Q: What does r²SCAN give for In3AlP3As in Cm (+2.4% (010) biaxial strain)?
A: The maximum distance from Al to its first-shell neighbors is 2.503 angstrom and the out-of-plane strain normal to (010) is -1.445 %.

Task: estimate the r²SCAN result for Mo2Co3Al in Cmmm.
Answer: maximum distance from Al to its first-shell neighbors 2.701 angstrom

Task: estimate the r²SCAN result for AlBiS in Cmc2_1 (-1% (001) biaxial strain).
Answer: maximum distance from Al to its first-shell neighbors 2.358 angstrom and out-of-plane strain normal to (001) 0.433 %